| compound | case | method | remark | log10 of the rate constant of the reaction from the adsorbed state in s⁻¹ (400 °C) |
|---|---|---|---|---|
| amorphous SiO<sub>2</sub> surface with an OH density of 4.1 nm⁻² | reaction O-H* + MoCl5 → O-MoCl4* + HCl at a full inhibitor layer of 1,2,4-triazole (bound by triazole + OH* → C2H2N3* + H2O; 3.4 per nm²), 1.45 nm² slab cell, gas phase at 10 Pa | transition-state theory on HSE06-D3(BJ)//r2SCAN+rVV10 | not checked against measurements; one patch of a glass that a learned potential made; the slab has a lower form; with estimated vibrations | -14.0 |